Computed values

PBEsol with the coupling to phonons run on strontium digallide (SrGa2) (space group P6/mmm) finished: Sommerfeld coefficient = 4.34 mJ/(mol K²)
PBEsol with the coupling to phonons run on YZn2 (space group Imma) finished: Sommerfeld coefficient = 6.08 mJ/(mol K²)
PBEsol with the coupling to phonons run on Th-Sc compound Th2Sc (space group I4/mmm) finished: Sommerfeld coefficient = 13.18 mJ/(mol K²)
PBEsol with the coupling to phonons run on rock-salt lanthanum monoxide (space group Fm-3m) finished: Sommerfeld coefficient = 3.87 mJ/(mol K²)
PBEsol with the coupling to phonons run on lithium niobium silver boride (Li2NbAgB4) (space group P-6m2) finished: Sommerfeld coefficient = 4.21 mJ/(mol K²)
PBEsol with the coupling to phonons run on hafnium technetium hydride (Hf2TcH) (space group I-4m2) finished: Sommerfeld coefficient = 10.27 mJ/(mol K²)
PBEsol with the coupling to phonons run on Ac-Pd-Pt-Sn compound Ac3PdPt2Sn3 (space group P-62m) finished: Sommerfeld coefficient = 8.22 mJ/(mol K²)
PBEsol with the coupling to phonons run on lithium palladium silicide (Li2PdSi) (space group F-43m) finished: Sommerfeld coefficient = 4.53 mJ/(mol K²)
PBEsol with the coupling to phonons run on Ca-Sn compound CaSn (space group Cmcm) finished: Sommerfeld coefficient = 3.81 mJ/(mol K²)
PBEsol with the coupling to phonons run on Ra-Ag compound RaAg2 (space group Fd-3m) finished: Sommerfeld coefficient = 2.74 mJ/(mol K²)
PBEsol with the coupling to phonons run on zirconium rhodium arsenide (Zr4RhAs) (space group I422) finished: Sommerfeld coefficient = 16.00 mJ/(mol K²)
PBEsol with the coupling to phonons run on strontium osmium phosphide (SrOs2P2) (space group I4/mmm) finished: Sommerfeld coefficient = 5.97 mJ/(mol K²)